{"formula": "Hg2Cd4SeSTe4", "sg": "C222", "case": "+1% biaxial strain in (001), no Poisson relaxation", "xc": "DFT (r2SCAN)", "strain energy [meV/atom]": 1.583, "⟨σ_∥⟩ (tension positive) [GPa]": 0.907}
{"formula": "Ir3Co", "sg": "I4/mmm", "case": "+2% uniaxial strain along [001], other dimensions held", "xc": "MACE-MPA-0 (machine-learned potential)", "strain energy [meV/atom]": 9.144, "uniaxial stress (+ tensile, − compressive) [GPa]": 10.44}
{"formula": "InHf3P", "sg": "Cmcm", "case": "[010] axis strained uniaxially by +2.4%", "xc": "MACE-MPA-0 (machine-learned potential)", "strain energy [meV/atom]": 1.986, "uniaxial stress (+ tensile, − compressive) [GPa]": 1.316}
{"formula": "MgBa2F6", "sg": "I4/mmm", "case": "+2.25% [001]/[100] shear strain", "xc": "DFT (PBEsol)", "strain energy [meV/atom]": 0.839, "shear stress τ [GPa]": 0.818}
{"formula": "Ni6Sc2B", "sg": "Fm-3m", "case": "uniaxial strain ∥ [110]: +2.4%, transverse dimensions constant", "xc": "PET-OMat-S (machine-learned potential)", "strain energy [meV/atom]": 4.329, "uniaxial stress (+ tensile, − compressive) [GPa]": 4.601}
{"formula": "ordered Mo0.5W0.5O3", "sg": "P4mm", "case": "[110] axis strained uniaxially by -0.8%", "xc": "SevenNet-l3i5 (machine-learned potential)", "strain energy [meV/atom]": 1.252, "uniaxial stress (+ tensile, − compressive) [GPa]": -3.457}
{"formula": "ZrSnO3", "sg": "Amm2", "case": "(010) biaxial strain, ε = -0.5%", "xc": "PET-OMat-S (machine-learned potential)", "strain energy [meV/atom]": 0.356, "⟨σ_∥⟩ (tension positive) [GPa]": -0.781}
{"formula": "Al4RuRh2", "sg": "R3m", "case": "(0001) biaxial strain, ε = +1%", "xc": "hybrid DFT (HSE06)", "strain energy [meV/atom]": 2.695, "⟨σ_∥⟩ (tension positive) [GPa]": 2.865}
{"formula": "copper germanium selenide", "sg": "Cc", "case": "[100] axis strained uniaxially by -0.5%", "xc": "DFT (PBEsol)", "strain energy [meV/atom]": 0.150, "uniaxial stress (+ tensile, − compressive) [GPa]": -0.411}
{"formula": "CrAgLiO4", "sg": "I-4", "case": "[001] axis strained uniaxially by +2.4%", "xc": "revTPSS", "strain energy [meV/atom]": 0.568, "uniaxial stress (+ tensile, − compressive) [GPa]": 0.538}
{"formula": "cadmium telluride", "case": "+1.5% [001]/[110] shear strain", "xc": "DFT-LDA", "strain energy [meV/atom]": 0.509, "shear stress τ [GPa]": 0.332}
{"formula": "Ga6P2AsSb3", "sg": "P3m1", "case": "-1% biaxial strain in the (0001) plane", "xc": "DFT (r2SCAN)", "strain energy [meV/atom]": 2.456, "⟨σ_∥⟩ (tension positive) [GPa]": -1.521}
{"formula": "Al4In2As3P3", "sg": "P3m1", "case": "+1.5% biaxial strain in (0001), no Poisson relaxation", "xc": "PET-OMAD-S (machine-learned potential)", "strain energy [meV/atom]": 5.251, "⟨σ_∥⟩ (tension positive) [GPa]": 2.335}
{"formula": "Ti2HfSe6", "sg": "C2/m", "case": "(001) biaxial strain, ε = -0.8%", "xc": "DFT (r2SCAN)", "strain energy [meV/atom]": 0.839, "⟨σ_∥⟩ (tension positive) [GPa]": -0.603}
{"formula": "Hf3ZrSb2As2", "sg": "P-3m1", "case": "+3% biaxial strain in the (10-10) plane, other dimensions held", "xc": "DFT (r2SCAN)", "strain energy [meV/atom]": 31.59, "⟨σ_∥⟩ (tension positive) [GPa]": 7.314}
{"formula": "Mo2W2S5Te3", "sg": "P3m1", "case": "[11-20] axis strained uniaxially by -0.8%", "xc": "BEEF-vdW", "strain energy [meV/atom]": 0.779, "uniaxial stress (+ tensile, − compressive) [GPa]": -1.345}
{"formula": "WNi7", "sg": "P-6m2", "case": "+3% uniaxial strain along [1-100]", "xc": "PET-OMat-S (machine-learned potential)", "strain energy [meV/atom]": 7.611, "uniaxial stress (+ tensile, − compressive) [GPa]": 7.127}
{"formula": "Al3GaIn3P7", "sg": "R3m", "case": "(0001) biaxial strain, ε = -2%", "xc": "MACE-MPA-0 (machine-learned potential)", "strain energy [meV/atom]": 9.905, "⟨σ_∥⟩ (tension positive) [GPa]": -3.500}
{"formula": "Al3In3Se2Te4", "sg": "Cm", "case": "(001) biaxial strain, ε = -0.5%", "xc": "r²SCAN+D3(BJ)", "strain energy [meV/atom]": 0.302, "⟨σ_∥⟩ (tension positive) [GPa]": -0.274}
{"formula": "yttrium pyrosilicate", "sg": "Fd-3m", "case": "[110] axis strained uniaxially by -0.5%", "xc": "DFT (PBEsol)", "strain energy [meV/atom]": 0.295, "uniaxial stress (+ tensile, − compressive) [GPa]": -1.769}
{"formula": "Cu3Ge", "sg": "Pm-3m", "case": "+1.5% shear strain between [001] and [110]", "xc": "MACE-MPA-0 (machine-learned potential)", "strain energy [meV/atom]": 0.327, "shear stress τ [GPa]": 0.543}
{"formula": "KNaTa2O6", "sg": "Amm2", "case": "+3% biaxial strain in the (001) plane", "xc": "DFT (PBEsol)", "strain energy [meV/atom]": 25.28, "⟨σ_∥⟩ (tension positive) [GPa]": 10.54}
{"formula": "CABB double perovskite", "case": "(111) biaxial strain, ε = +2%", "xc": "DFT (PBEsol)", "strain energy [meV/atom]": 2.599, "⟨σ_∥⟩ (tension positive) [GPa]": 0.605}
{"formula": "Mg4Rh2PtAu", "sg": "R-3m", "case": "+1% biaxial strain in the (0001) plane", "xc": "PET-OMAD-S (machine-learned potential)", "strain energy [meV/atom]": 2.351, "⟨σ_∥⟩ (tension positive) [GPa]": 2.442}